PET-OMat-S (machine-learned potential) run on SnSi7C8 in Pm, neutral Si vacancy (site 1 of 7), 32-atom cell, from the pure elements finished: formation energy E_f = 7.0 eV
GGA-PBEsol run on Cd4S3Se in P3m1, no. 156, neutral H interstitial, 32-atom supercell, referenced to the pure elements finished: formation energy E_f = 1.6 eV
GGA-PBE run on AuSb2GaTe5 in P3m1, no. 156, neutral vacancy on the Te sublattice (site 4 of 5), 36-atom supercell, referenced to the pure elements (remark: doubtful: it includes the strain energy of another functional's geometry) finished: formation energy E_f = 1.2 eV
MACE-MPA-0 (machine-learned potential) run on SiGe in Pm, no. 6, neutral Si antisite on the Ge site (site 1 of 4), 32-atom simulation cell, Ge-rich chemical potentials finished: formation energy E_f = -0.1 eV
PET-MAD-S 1.6 (machine-learned potential) run on WMoTe4 in P-6m2, neutral Te vacancy (next to 3 W), 24-atom cell, from the pure elements (remark: doubtful: it includes the strain energy of another functional's geometry) finished: formation energy E_f = 2.7 eV
PW91 run on Sc2CSe in R3m, no. 160, neutral vacancy on the C sublattice, 28-atom supercell, referenced to the pure elements (remark: doubtful: it includes the strain energy of another functional's geometry) finished: formation energy E_f = 0.8 eV
DFT-LDA run on SnCdPAs in R3m, no. 160, neutral vacancy on the Sn sublattice, 28-atom supercell, referenced to the pure elements (remark: doubtful: it includes the strain energy of another functional's geometry) finished: formation energy E_f = 1.8 eV
r²SCAN run on AlGa4YN6 in Cm, no. 8, neutral Al interstitial, 36-atom supercell, referenced to the pure elements finished: formation energy E_f = 6.9 eV
GGA-PBEsol run on BiSbSe3, neutral Sb antisite on the Se site (next to 3 Sb) in a sheet, biaxial strain ε_∥ = +1.5%, cell size 35 atoms, pure-element references finished: formation energy E_f = 1.3 eV
PET-OMAD-S (machine-learned potential) run on B2 CdSr, neutral N interstitial, 32-atom simulation cell, Sr-rich chemical potentials finished: formation energy E_f = -0.2 eV
r²SCAN+D4 run on Ag2O in P42/nnm, neutral O vacancy, under +1.5% of biaxial strain in the (001) plane, 24-atom cell, Ag-rich (remark: doubtful: it includes the strain energy of another functional's geometry) finished: formation energy E_f = 0.2 eV
PBE+D3 run on GeSn5N8 in F-43m, no. 216, neutral Ge antisite on the Sn site (4-fold site), 28-atom supercell, referenced to the pure elements (remark: doubtful: it includes the strain energy of another functional's geometry) finished: formation energy E_f = -0.1 eV
DFT-LDA run on GaAlO3 in Cm, neutral Ga-on-Al antisite (6-fold site), 30-atom cell, from the pure elements (remark: doubtful: it includes the strain energy of another functional's geometry) finished: formation energy E_f = 2.9 eV
r²SCAN+rVV10 run on MoTaSe4 in P-6m2, no. 187, neutral H interstitial, 24-atom supercell, referenced to the pure elements (remark: doubtful: it includes the strain energy of another functional's geometry) finished: formation energy E_f = -0.8 eV
PET-OMat-S (machine-learned potential) run on Mo3VS7Se in Cm, neutral S vacancy (site 4 of 7), 24-atom cell, from the pure elements (remark: doubtful: it includes the strain energy of another functional's geometry) finished: formation energy E_f = 2.8 eV
r²SCAN run on Al2InSc3Sb6 in P4mm, no. 99, neutral vacancy on the Al sublattice (site 1 of 2), 48-atom supercell, referenced to the pure elements (remark: doubtful: it includes the strain energy of another functional's geometry) finished: formation energy E_f = 0.3 eV
PET-OMAD-S (machine-learned potential) run on HfTi2CN2 in P3m1, no. 156, neutral vacancy on the N sublattice (next to 3 Hf and 3 Ti), 24-atom supercell, referenced to the pure elements finished: formation energy E_f = 3.4 eV
MACE-MPA-0 (machine-learned potential) run on ZrHf2C3 in P-3m1, no. 164, neutral vacancy on the Hf sublattice, 24-atom supercell, referenced to the pure elements finished: formation energy E_f = 8.2 eV
PET-OMAD-S (machine-learned potential) run on MoN in P6_3/mmc, no. 194, neutral vacancy on the Mo sublattice (site 1 of 2), 32-atom simulation cell, N-rich chemical potentials finished: formation energy E_f = -0.5 eV
PET-OMat-S+D3(BJ) (machine-learned potential) run on BiSb3STe5 in Cm, no. 8, neutral vacancy on the Te sublattice (site 3 of 5), 30-atom supercell, referenced to the pure elements finished: formation energy E_f = 1.3 eV
GGA-PBEsol run on MgGa2O4 in R3m, neutral O vacancy (site 2 of 4), 28-atom cell, from the pure elements finished: formation energy E_f = 5.4 eV
PBEsol+D4 run on CuP2 in P2_1/c, no. 14, neutral vacancy on the P sublattice (5-fold site), 24-atom simulation cell, P-rich chemical potentials finished: formation energy E_f = 2.5 eV
DFT-LDA run on monoclinic ZrO2, neutral vacancy on the O sublattice (3-fold site), 24-atom simulation cell, Zr-rich chemical potentials (remark: doubtful: it includes the strain energy of another functional's geometry) finished: formation energy E_f = 1.0 eV
BLYP run on AlGa2InO6 in R3, no. 146, neutral vacancy on the Ga sublattice (site 1 of 2), 40-atom supercell, referenced to the pure elements (remark: doubtful: it includes the strain energy of another functional's geometry) finished: formation energy E_f = 8.1 eV
GGA-PBE run on B20 NiSi in P2_13, no. 198, neutral H interstitial, 32-atom simulation cell, Si-rich chemical potentials (remark: doubtful: it includes the strain energy of another functional's geometry) finished: formation energy E_f = 1.6 eV
GGA-PBEsol run on Al3GaPAs3 in R3m, no. 160, neutral vacancy on the As sublattice (site 2 of 3), 32-atom supercell, referenced to the pure elements (remark: doubtful: it includes the strain energy of another functional's geometry) finished: formation energy E_f = 3.9 eV
DFT-LDA run on wurtzite AlN in P63mc, neutral N interstitial, 48-atom cell, N-rich (remark: doubtful: it includes the strain energy of another functional's geometry) finished: formation energy E_f = 3.7 eV
PET-OMat-S (machine-learned potential) run on KCsBrI in Pmm2, no. 25, neutral vacancy on the K sublattice, +1% biaxial epitaxial strain on (100) (ordered-phase indexing), 32-atom simulation cell, elemental phases as reference finished: formation energy E_f = 2.5 eV
GGA-PBEsol run on Ti4Nb3Al9 in P4/mmm, neutral Nb vacancy (site 2 of 2), 32-atom cell, from the pure elements finished: formation energy E_f = 1.9 eV
AM05 run on Mg6S2Se3Te in P3m1, no. 156, neutral vacancy on the Se sublattice (site 3 of 3), 48-atom supercell, referenced to the pure elements (remark: doubtful: it includes the strain energy of another functional's geometry) finished: formation energy E_f = 3.9 eV
MACE-MPA-0+D3(BJ) (machine-learned potential) run on Mo2SSe2Te in P2_1/m, no. 11, neutral vacancy on the Te sublattice, 24-atom supercell, referenced to the pure elements finished: formation energy E_f = 2.2 eV
PET-OMat-S (machine-learned potential) run on ZrHfSrBaO6 in P4/mmm, no. 123, neutral vacancy on the Sr sublattice (site 1 of 2), 40-atom supercell, referenced to the pure elements finished: formation energy E_f = 7.8 eV